Computed values

Task: estimate the HSE12 result for hexagonal HfMoS₂Te₂ [P6̄m2, no. 187].
Answer: theoretical band gap 0.00 eV